Computed values

1. clean Ru(0001) surface versus an a-SiO2 surface with 4.1 OH groups per nm², initial uptake of AlCl3 after the inhibitor aniline (100 Pa; a layer with a one-molecule gap in each cell wherever it stays), precursor at 10 Pa: transition-state theory on rev-vdW-DF2//r2SCAN+rVV10 (no better than guessing on published processes) (remark: this method missed its lab check on sticking probabilities; first steps on ideal surfaces, not a film's selectivity; one patch of a glass that a learned potential made; the reference surface relaxed to a lower form; the slab has a lower form; this approach missed its lab check on selectivity; uptake on Ru(0001) may be too high; uptake on SiO2 may be too high) lg of the substrate-to-substrate uptake rate ratio, Ru(0001) divided by SiO2, T = 150 °C 0.0, lg of the substrate-to-substrate uptake rate ratio, Ru(0001) divided by SiO2, T = 250 °C 0.0, lg of the substrate-to-substrate uptake rate ratio, Ru(0001) divided by SiO2, T = 350 °C 0.0